DFT (PBE) gives PdNi3Ge2Si2 (space group Pm, no. 6) (under biaxial strain of +1.5% in the (010) plane) a maximum distance from Pd to its first-shell neighbors of 2.966 Å and an out-of-plane strain normal to (010) of -2.383 %. DFT-LDA gives HgZnSeTe (space group R3m, no. 160) (under biaxial strain of -2% in the (10-10) plane) a mean atomic volume of 27.2 Å3/atom.